First-principles data

Task: estimate the r2SCAN+D3(BJ) result for PdTeSe (P3m1) (superlattice, 1/1 stacking).
Answer: density 7.924 g/cm3, mean nearest-neighbor separation 2.609 angstrom, unit-cell parameter a 3.903 angstrom, c 4.972 angstrom, mean separation ⟨d⟩ between tellurium and its 3 closest neighbors 2.657 angstrom and mean separation ⟨d⟩ between selenium and its 3 closest neighbors 2.585 angstrom

Q: What does r2SCAN+D4 give for Sr2AlInBi4 intermetallic (Pmma) (superlattice, 2/2 stacking)?
A: The formation energy from the elements is -0.4 eV/atom.